Simulation summary

Crystal, Case, Functional, Remark, "log10 of the reverse-reaction rate per second with zero-point vibrational energy correction, 125 °C", "log10 of the reverse-reaction rate per second with zero-point vibrational energy correction, 400 °C"
O-vacancy defect near the Al-doped HfO2/SiO2/Si(001) interfaces, "2.3 Å into the amorphous SiO2 from interface 2, the first interface of SiO2 with HfO2, total charge 0, reaction: Si-Si + H2 → Si-H + H-Si", HSE06 + transition-state theory with a kT/h prefactor, one path at one site in one model; an end point may not be fully relaxed; not checked against measurements, -20.8, -6.8